DFT results

Calculations on one H2 molecule in densified a-SiO2 (at the bottleneck of one simulation cell, within a ring of 6 Si and 6 O, centered 1.82 Å from the nearest atom of the unperturbed glass, shortest contact H···O 2.25 Å) with r2SCAN+rVV10 (remark: not checked against measurements; the glass is a bond-switching model) yield an ETS − E_gas for permeation (TS: highest point of the easiest path through the glass, gas: free-gas reference state) of 0.69 eV, a diffusion activation energy ED (maximum along the most favourable pathway through the glass, measured from the most stable site) of 0.79 eV and a change in the permeation barrier due to zero-point motion of 0.16 eV.